Calculated properties

Formula, Space group, System, Method, Remark, Result
monoclinic HfO2, -, "substitutional La on the Hf site (La_Hf), charge +2, spin 3/2, about C1 symmetry, nucleus: La with 7 O at 2.34 to 2.42 Å, part of the defect, 4.31 Å from the atom with the most spin", PBEsol on HSE06 geometries, "a lower, rearranged state exists", net spin on the atom (in its Voronoi cell) 0.049 electrons
a-Ta2O5 with a surface OH coverage of 4.7 per nm², -, "full inhibitor layer of butylphosphonic acid (bound by BuPO3H2 + OH* → PC4H10O3* + H2O), lateral cell area 1.27 nm², 4.7 molecules per square nanometre", rev-vdW-DF2//r2SCAN+rVV10, r2SCAN+rVV10 missed its lab check on layers' densities and losses; one patch of a glass that a learned potential made; sensitive to the site; the slab has a lower form, mean reaction energy per molecule -1.07 eV; reaction energy of putting back the most weakly held molecule -0.81 eV
the reaction 3 Rh(Me-amd)(CO)2(g) + 4/3 Si3H8(g) → Rh3Si4(s) + 3/2 CH3CHNCH3(g) + 3/2 CH3NCCH2(g) + 3 HCN(g) + 6 CO(g) + 25/3 H2(g), -, "Me-amd: N,N'-dimethylacetamidinate", ωB97M(2) with measured sublimation enthalpies and rev-vdW-DF2's formation energy of the solid, the same calculation in ωB97M-V missed its lab check, reaction enthalpy at 298 K 2.34 eV
β-Si3N4(0001) terminated with 6.0 NH2 and 6.0 NH groups per nm², -, "reaction N-SiH3* + N → N-SiH2* + NH (hydrogen abstraction by a radical; following N-H* + SiH3(NiPr2) → N-SiH3* + HNiPr2; the grafted Si is bonded to one NH of the surface), periodic cell with a 1.50 nm² cross section", r2SCAN+rVV10, -, "highest occupied level of the slab (before the step, relative to vacuum) -4.54 eV; lowest unoccupied level of the slab (before the step, relative to vacuum) -0.65 eV; change in the cell's outward dipole (at the transition state, from the surface before the step) -0.15 e Å"
single substitutional Hf impurity in the surface plane of Pd(100), -, -, RPBE on rescaled rev-vdW-DF2 geometries, the same calculation in rev-vdW-DF2 missed its lab check on pure metals, "substitution energy (Hf taken from solid Hf, Pd returned to solid Pd) -3.10 eV; segregation energy (from the like site 3.9 Å deep, negative if this site is favored) 0.92 eV"
"O3≡Si• dangling bond near the SiO2/Si0.5Ge0.5(001) interface, with the Si0.5Ge0.5 pseudomorphically strained to Si", -, "3.6 Å into the amorphous SiO2 from interface 2, total charge 0, reaction: Si• + HCl → Si-Cl + H", LC-ωPBE + transition-state theory with a kT/h prefactor, one path at one site in one model; an end point may not be fully relaxed; not checked against measurements, log10 of the zero-point-corrected forward rate per second (at 125 °C) 5.9; log10 of the zero-point-corrected forward rate per second (at 400 °C) 9.0; log10 of the zero-point-corrected reverse rate per second (at 125 °C) -1.7; log10 of the zero-point-corrected reverse rate per second (at 400 °C) 4.5
NiSi, "Pnma, #62", "(010) slab, axes: 5.2 × 3.4 × 5.6 Å", r2SCAN+rVV10//rev-vdW-DF2, not checked against measurements, surface energy 2.26 J/m2
elementary step HCN* → CN* + H* at the Hf/N-terminated (100) surface of HfN, -, -, RPBE//rev-vdW-DF2, not checked against measurements; the program warned about an electronic state, reaction energy (each species adsorbed separately) -0.52 eV
"bare Cu(111) versus methylated amorphous SiO2 (a model of SiOCH), with 2.8 Si-CH3 and 1.4 OH per nm²", -, "initial uptake of bis(ethylcyclopentadienyl)ruthenium after the inhibitor aniline (100 Pa; a layer with a one-molecule gap in each cell wherever it stays), 10 Pa precursor partial pressure", transition-state theory on r2SCAN+rVV10 (no better than guessing on published processes), "this method missed its lab check on sticking probabilities; first steps on ideal surfaces, not a film's selectivity; one patch of a glass that a learned potential made; the slab may have a lower form; this approach missed its lab check on selectivity; uptake on Cu(111) is rough; uptake on SiOCH is rough", log10 of the uptake rate on Cu(111) over that on SiOCH (250 °C) 0.2; log10 of the uptake rate on Cu(111) over that on SiOCH (350 °C) 12.6
clean silicon (001) 2×1 surface under an equibiaxial in-plane strain of −3.0%, -, "reaction SiH2Cl2(g) → SiHCl2* + H* (dissociative adsorption) at the two atoms of one dimer (bare Si and bare Si), 2.22 nm² slab cell", transition-state theory on r2SCAN+rVV10, this method missed its lab check on barriers, "log10 of the rate constant of crossing the barrier in s⁻¹ (from the adsorbed state, 800 °C) 10.7; log10 of the rate constant of crossing the barrier in s⁻¹ (from the adsorbed state, 1000 °C) 10.8"
SiC, P63mc, "Mo on Si's site at the Si core of the basal 90° Shockley partial, 4H polytype, Burgers vector 1/3⟨1-100⟩, line along ⟨11-20⟩, glide plane (0001), core structure: glide set, with the double-period reconstruction, one defect per 12.3 Å of line", r2SCAN, -, "distance from Mo to its nearest atom (in the bulk, charge 0) 2.03 Å; Löwdin charge of Mo (in the bulk, charge 0) 0.96 e; Hirshfeld moment of Mo (in the bulk, charge 0) 1.46 μB; relaxation volume (in the bulk, charge 0) 7.7 Å³"
P21/c monoclinic phase of ZrO2 with Ca dopants at 3.12% of cation sites and charge-neutralizing O vacancies at 1.56% of sites, -, "Zr31CaO63 SQS supercell, one configuration, matched to the polar phase's (001) plane at -2% biaxial strain, own lowest-energy orientation", HSE06 on r2SCAN+rVV10 geometries, not checked against measurements, computed band gap (counting any defect levels) 5.26 eV
isolated neutral Fe–Ag diatomic system, -, "energy: CM frame, scattering: classical, potential: repulsive part, state: lowest found", scalar-relativistic LDA, not checked against measurements, momentum-transfer cross section (at 100 eV) 4.01 Å²; momentum-transfer cross section (at 300 eV) 2.50 Å²; momentum-transfer cross section (at 1000 eV) 1.39 Å²; momentum-transfer cross section (at 3000 eV) 0.753 Å²
α-Al2O3, -, "substitutional Sb on the Al site (Sb_Al), net spin moment: 1 μB for charge +1, 0 μB for charge 0", HSE06, one charge is never the lowest (negative U); such values missed their lab check, "relaxation energy (charge +1, from the geometry of charge 0) 1.43 eV; Huang Rhys factor (charge +1, from the geometry of charge 0) 26; effective phonon energy (charge +1, along the +1/0 configuration coordinate) 47 meV; relaxation energy (charge 0, from the geometry of charge +1) 1.56 eV; Huang Rhys factor (charge 0, from the geometry of charge +1) 28; effective phonon energy (charge 0, along the +1/0 configuration coordinate) 47 meV"
InGaZnO4, "P2/m, #10", "pair made of F at an interstitial site and substitutional Al on the Zn site (F_i–Al_Zn), Ga and Zn ordered in rows, charge 0, atom: O with 1 Al at 1.79 Å, 1 Ga at 1.79 Å, 1 Zn at 2.10 Å and 1 F at 2.30 Å, 1.8 Å from the defect", r2SCAN ΔSCF, such values missed their lab check, core-level O 1s binding-energy shift (relative to the same site in the perfect crystal) -1.10 eV; core-level O 1s binding-energy shift (relative to the mean over O's sites in the perfect crystal) -0.83 eV; initial-state part of the O 1s shift (relative to the same site in the perfect crystal) -1.41 eV; final-state (screening) part of the O 1s shift (relative to the same site in the perfect crystal) 0.31 eV
gaseous C2F3I⁻, -, "doublet, anion of: trifluoroiodoethylene", ωB97X-D3(BJ), -, zero-point energy 0.458 eV; lowest harmonic wavenumber 37 cm-1; highest harmonic wavenumber 1772 cm-1
the intermediate in the aqueous cleavage of the Si-N bond of Si(OH)3-NHBH2 (a cluster model of SiBN) by water, -, "3 further explicit waters, in pure water, associative path; at this point: adduct", B3LYP-D4/C-PCM, -, Si-N distance (bond to the leaving group) 1.858 Å
Hf3Al2, "P42/mnm, #136", -, optB88-vdW//rev-vdW-DF2, not checked against measurements, harmonic free energy of formation at 200 °C -0.311 eV/atom; harmonic free energy of formation at 300 °C -0.309 eV/atom; harmonic free energy of formation at 400 °C -0.307 eV/atom
SrTiO3 crystallized in a perovskite lattice, -, "(110) film at -3% biaxial strain, space group Imm2, pseudocubic axes a ≤ b, single domain at 0 K and fixed strain", PBEsol, "the same calculation in r2SCAN+rVV10 missed its lab check; functionals disagree on whether it's polar; seems to include a switch that may be irreversible; the cell is polar, so this may be a frozen ferroelectric's response; omits the quantum motion that keeps real SrTiO3 non-polar", "permittivity between fields of ±1 MV/cm (normal to the film) 274; polarization induced by 1 MV/cm (normal to the film, in the stiffer sense) 10.63 μC/cm²; energy density stored at 1 MV/cm (normal to the film, in the stiffer sense) 4.43 J/cm³"
the reactant complex of the gas-phase protolysis TiI4 + HN(CH3)2 → Ti(N(CH3)2)I3 + HI, -, singlet, ωB97X-D3(BJ), -, Ti-I distance (bond that the reaction breaks) 2.55 Å; Ti-I Mayer bond order (bond that the reaction breaks) 1.21; H-N distance (bond that the reaction breaks) 1.02 Å; H-N Mayer bond order (bond that the reaction breaks) 0.94; Ti-N distance (bond that the reaction forms) 2.32 Å; Ti-N Mayer bond order (bond that the reaction forms) 0.41
pristine Mo(110), -, "surface Mo atom (bonded to 10 Mo, and to 3 C of the adsorbate; 0.1 Å above the adsorbate-free surface's top heavy atom) beside reacted thiophene (rearranged), coverage = 0.89/nm2", r2SCAN on r2SCAN+rVV10 geometries, other products may be lower, "Bader charge of Mo (ground state) 0.31 e; Bader charge of Mo (with the core hole, counting its charge) -0.15 e"
amorphous form of In2O3, -, "O atom (bonded to 3 In; 3.32 Å from the defect) at an O vacancy holding one H (charge +1; as H on metal; the missing O was bonded to 3 In; nearest metals In at 1.6 Å, In at 2.2 Å, In at 2.4 Å, In at 3.1 Å and In at 3.8 Å)", r2SCAN, such values missed their lab check; a learned potential made the glass; includes a lasting rearrangement of the glass, quadrupole coupling C_Q of ¹⁷O 5.23 MHz; field-gradient asymmetry η 0.58
4-layer stack of InSe in AbbA CaaC AbbA BaaB stacking, -, "sites labeled bottom to top, uppercase for anions and lowercase for cations", LDA, not checked against measurements, lattice constant (fixed at the lone layer's) 3.951 Å; electrostatic potential step (vacuum above minus below) -1.6 mV; out-of-plane 2D polarization (positive upward) -0.014 pC/m
gas-phase reaction BCl2(OtBu) → BCl2(OH) + Me2C=CH2, -, -, ωB97M-V//PBE0-D3(BJ), not checked against measurements, activation enthalpy at 298 K (one step) 193.0 kJ/mol; Gibbs energy of activation at 298 K and 1 bar (one step) 185 kJ/mol; Gibbs energy of activation at 500 K and 1 bar (one step) 180 kJ/mol; Gibbs energy of activation at 700 K and 1 bar (one step) 177 kJ/mol
a regular Hf-O bond near the interface of amorphous HfO2 on amorphous InGaZn4O7, -, "1.7 Å into the amorphous HfO2 from interface 2, total charge 0, reaction: Hf-O + H2 → Hf-H + H-O", HSE06 + transition-state theory with a kT/h prefactor, one path at one site in one model; not checked against measurements, log10 of the zero-point-corrected forward rate per second (at 125 °C) 9.2; log10 of the zero-point-corrected forward rate per second (at 400 °C) 11.0; log10 of the zero-point-corrected reverse rate per second (at 125 °C) 6.4; log10 of the zero-point-corrected reverse rate per second (at 400 °C) 9.3
bare (110) face of NiAl, -, "C atom (bonded to 2 O and C, and to Ni of the surface) of intact adsorbed CF3COOH, coverage = 1.08/nm2", PBEsol ΔSCF on r2SCAN+rVV10 geometries, "its lab check passed, but had no case like this", "core-level C 1s binding energy (from the Fermi level, calibrated to one measured line) 286.77 eV"
reaction Ir(acac)(CO)2* → Ir(CO)2* + acac* on Ir(111) precovered with 7.4 Si per nm², -, "1.61 nm² cell, acac: acetylacetonate", harmonic transition-state theory on r2SCAN+rVV10//rev-vdW-DF2, "the same calculation in rev-vdW-DF2 missed its lab check on clean surfaces' barriers; may be too fast, as any rise to the separated fragments isn't counted", log10 of the forward rate constant in s⁻¹ (200 °C) 6.1; log10 of the forward rate constant in s⁻¹ (300 °C) 7.7; log10 of the forward rate constant in s⁻¹ (400 °C) 8.8; log10 of the reaction probability per collision from the gas (300 °C) 0.0
OsAl, "Pm-3m, #221", "N at an interstitial site (N_i), most stable position, N coordination: 2 Al + 4 Os, N precursor: NH3, by-product: H2", RPBE on rescaled r2SCAN geometries, not checked against measurements, solution energy (without zero-point energy) 2.38 eV; solution energy (with zero-point energy from r2SCAN) 1.98 eV
Mg-doped polar orthorhombic HfO2 (Pca2₁) with Mg on 3.12% of cation sites and charge-compensating vacancies on 1.56% of O sites, -, "(111) thin film, in-plane biaxial strain 0%, one Hf31MgO63 quasirandom supercell, homogeneous ferroelectric switching with the path passing through the tetragonal polymorph", LDA, the same calculation in r2SCAN+rVV10 missed its lab check; the tetragonal structure is distorted; real films switch at far lower fields, intrinsic coercive field from the path's steepest slope (forward) 16.4 MV/cm; intrinsic coercive field from the path's steepest slope (backward) 15.1 MV/cm
the gas-phase reaction Zr(vinyl)4 → ZrH(vinyl)3 + C2H2, -, -, transition-state theory on r2SCAN-D4//ωB97M-V, not checked against measurements; the saddle lies below the separated products, log10 of the high-pressure rate constant in s⁻¹ (200 °C) -5.5; log10 of the high-pressure rate constant in s⁻¹ (300 °C) -2.2; log10 of the high-pressure rate constant in s⁻¹ (400 °C) 0.1
Al3Sc, Pm-3m, "Ti migration by the vacancy mechanism, on Al's site, paired with a vacancy of Al, rich limits set by the pure elements or spontaneous vacancies, ignoring other compounds", optB86b-vdW on r2SCAN geometries, the same calculation in r2SCAN missed its lab check; an upper bound; diffusion in real samples may be far faster, activation energy of diffusion with equilibrium vacancies (Al-rich) 2.54 eV; activation energy of diffusion with equilibrium vacancies (Sc-rich) 1.90 eV
MoP, "P-6m2, #187", "substitutional Al on the Mo site (Al_Mo), rich limits from the elemental reference phases or the onset of spontaneous vacancy formation, neglecting secondary compound phases", PBEsol on r2SCAN geometries, not checked against measurements, "solution energy (Mo-rich, Al from bulk Al) 2.37 eV; solution energy (P-rich, Al from bulk Al) 0.84 eV"